Computed values

formula & case & method & remark & quadrupole coupling C_Q of ¹⁷O [MHz] \\
\hline
melt-quenched amorphous InGaZnO4 (quench rate 3 K/ps) & O atom (bonded to 2 In and 1 Zn; 3.16 Å from the defect) at interstitial H (charge +1; as a hydroxyl; nearest metals Ga at 2.5 Å, Ga at 2.6 Å, In at 2.6 Å, In at 2.7 Å and In at 2.7 Å) & LAK on r2SCAN geometries & such values missed their lab check; a learned potential made the glass & 4.09 \\